Simulation summary

crystal  symmetry  case  method  surface formation energy [J/m^2]  experiment
ordered In$_{0.5}$Ga$_{0.5}$Bi  P3m1, trigonal  (11-20) facet, 9.4 Å thick layer  PBE  0.20  -
CsCl-type RhAl  -  (1 1 0) facet, 12.7 Å thick layer  MACE-MPA-0 (machine-learned potential)  1.85  -
HgZnTe2  R3m  (11-20) surface, 11.3 Å film  PET-MAD-S 1.6 (machine-learned potential)  0.23  -
TiHfCN  R3m, rhombohedral  (11-20) facet, 9.5 Å thick layer  MACE-MPA-0 (machine-learned potential)  2.92  -
IrNiGe$_{2}$  Pmn2$_{1}$, orthorhombic  (1 0 0) facet, 3.6 Å thick layer  PBE  1.13  -
SrAg2Si2  I4/mmm  (100) surface, 6.6 Å film  PBE  0.93  -
BSbO$_{4}$  I-4, tetragonal  (1 0 0) facet, 9.6 Å thick layer  MACE-MPA-0 (machine-learned potential)  1.05  -
CeNi2GaAs  I4mm  (100) surface, 4.1 Å film  MACE-MPA-0 (machine-learned potential)  1.10  -
fluorite-type SrF$_{2}$  -  (1 1 0) facet, 10.0 Å thick layer  LDA  0.72  SrF2 (fluorite, Fm-3m): surface energy 0.356 J/m² (controlled cleavage)
GeSi$_{3}$C$_{3}$Sn  P3m1, trigonal  (11-20) facet, 6.8 Å thick layer  PET-OMat-S (machine-learned potential)  0.99  -
ScGaZnO$_{4}$  R3m, rhombohedral  (11-20) facet, 8.2 Å thick layer  PBEsol  1.14  -
L10 NiFe  P4/mmm, tetragonal  (1 0 1) facet, 4.1 Å thick layer  PBE  2.10  -